Simulation summary

dissociation of adsorbed CH3OH into CH3O* and H* on Ru(0001) carrying 0.6 p-cymene per nm², 1.59 nm² cell, cymene: p-cymene
functional: optB88-vdW//rev-vdW-DF2
remark: the same calculation in rev-vdW-DF2 missed its lab check on clean surfaces' barriers; any barrier to entering the layer is left out
energy of the transition state relative to the gas-phase reactant: -0.01 eV

reaction Rh(acac)(cod)* → Rh(cyclo[CH2CH2CHCHCH2CHCHCH])(acac)* + H* on Rh(211) precovered with 11.2 B per nm², 1.78 nm² cell, acac: acetylacetonate, cod: 1,5-cyclooctadiene
functional: r2SCAN+rVV10//rev-vdW-DF2
remark: the same calculation in rev-vdW-DF2 missed its lab check on clean surfaces' barriers; the barrier may be far too high, as the path may not begin at the reactant's lowest pose; the slab's lower magnetic state isn't used
energy of the transition state relative to the gas-phase reactant: -2.66 eV

reaction MoHCp(CO)3* → MoH(cyclo[CCHCHCHCH])(CO)3* + H* on Mo(110) precovered with 9.1 CO per nm², surface cell area 1.75 nm²
functional: optB88-vdW//rev-vdW-DF2
remark: the same calculation in rev-vdW-DF2 missed its lab check on clean surfaces' barriers; the barrier may be too high, as the path starts above the reactants' lowest state; a lower path, on which other bonds change too, may exist; any barrier to entering the layer is left out
energy of the transition state relative to the gas-phase reactant: -1.01 eV

reaction RuCl2(CO)3* → RuCl2(CO)2* + CO* on Ru/Si-terminated CsCl-type RuSi(110) precovered with 16.5 Ru per nm², surface cell area 0.97 nm²
functional: optB88-vdW//rev-vdW-DF2
remark: the same calculation in rev-vdW-DF2 missed its lab check on clean surfaces' barriers; the surface itself rearranges; the program warned about an electronic state
energy of the transition state relative to the gas-phase reactant: -5.48 eV
energy of the transition state less that on the clean surface, both relative to the gas: -2.82 eV

reaction Sc(N(CH3)2)3* → Sc(N(CH3)2)2* + N(CH3)2* on Al/Sc-terminated Al3Sc(111) precovered with 15.3 Al per nm², surface cell area 2.03 nm²
functional: RPBE//rev-vdW-DF2
remark: the surface itself rearranges; only an estimate, as no saddle converged
energy of the transition state relative to the gas-phase reactant: -1.53 eV
energy of the transition state less that on the clean surface, both relative to the gas: -1.26 eV

IrCl(CO)3* dissociation to Ir(CO)3* + Cl* on Zn/Ir(111) with 15.5 Zn atoms/nm², surface cell area 1.03 nm²
functional: r2SCAN+rVV10//rev-vdW-DF2
remark: the same calculation in rev-vdW-DF2 missed its lab check on clean surfaces' barriers; DFT didn't follow the whole path
energy of the transition state relative to the gas-phase reactant: -1.63 eV

reaction Ni(CH2CHCH2)(Cp)* → Ni(CH2CCH2)(Cp)* + H* on Ni-terminated δ-Ni2Si(100) (axes b < a < c) precovered with 3.8 Cl per nm², surface cell area 1.05 nm²
functional: RPBE//rev-vdW-DF2
remark: the layer rearranges into a higher form than its reference, and a lower one may exist
energy of the transition state relative to the gas-phase reactant: 1.57 eV
energy of the transition state less that on the clean surface, both relative to the gas: 1.18 eV

the reaction Si3H8* → SiH3SiH2SiH2* + H* on Si-terminated tetragonal MoSi2(112) precovered with 1.8 C6H6 per nm², 1.65 nm² cell
functional: r2SCAN+rVV10//rev-vdW-DF2
remark: the same calculation in rev-vdW-DF2 missed its lab check on clean surfaces' barriers; any barrier to entering the layer is left out
energy of the transition state relative to the gas-phase reactant: 0.12 eV

reaction Al(CH3)2Cl* → Al(CH3)2* + Cl* on Al-terminated θ-CuAl2(001) precovered with 2.2 hfac per nm², 1.83 nm² cell, hfac: hexafluoroacetylacetonate
functional: rev-vdW-DF2
remark: this method missed its lab check on clean surfaces' barriers; the layer has a lower arrangement that the search missed; the surface itself rearranges; counts from the reactant's rearranged layer; the top may be too high, as its layer is in a higher form than the reactant's; the search may have missed a lower arrangement of the layer; any barrier to entering the layer is left out
energy of the transition state relative to the gas-phase reactant: -0.36 eV

AlI3* dissociating to AlI2* + I* on Al/Ni-terminated NiAl(110) at 1.2 iPr-dad/nm², 1.64 nm² cell, iPr-dad: 1,4-diisopropyl-1,4-diazabutadiene
functional: optB88-vdW//rev-vdW-DF2
remark: the same calculation in rev-vdW-DF2 missed its lab check on clean surfaces' barriers; an earlier saddle may be higher
energy of the transition state relative to the gas-phase reactant: -2.33 eV

elementary step RuH2(PF3)4* → RuH(PF3)4* + H* on RuAl(100) (Al termination) with CH3 pre-adsorbed at 2.5 per nm², surface cell area 1.61 nm²
functional: RPBE//rev-vdW-DF2
remark: any barrier to entering the layer is left out; only an estimate, as no saddle converged
energy of the transition state relative to the gas-phase reactant: 0.95 eV